When the ($\mathrm{Ca_{Hf}}$–$\mathrm{Sc_{Hf}}$) defect complex in monoclinic hafnium(IV) oxide is calculated with r²SCAN, the lowest energy found relative to the nearest-neighbour configuration for defects 4.54 Å apart in charge state -3 is -0.08 eV. We ran r²SCAN on the ($\mathrm{Cd_{Ga}}$–$\mathrm{O_{N}}$) defect complex in gallium mononitride and found that its lowest energy found relative to the nearest-neighbour configuration for defects 3.23 Å apart in charge state 0 is 0.57 eV, its lowest energy found relative to the nearest-neighbour configuration for defects 3.73 Å apart in charge state 0 is 0.62 eV, its lowest energy found relative to the nearest-neighbour configuration for defects 3.74 Å apart in charge state 0 is 0.61 eV and its lowest energy found relative to the nearest-neighbour configuration for defects 4.54 Å apart in charge state 0 is 0.58 eV. We ran r²SCAN on the ($\mathrm{Ge_{Al}}$–$\mathrm{Zn_{Al}}$) defect complex in aluminium nitride and found that its lowest energy found relative to the nearest-neighbour configuration for defects 4.37 Å apart in charge state 0 is 0.19 eV.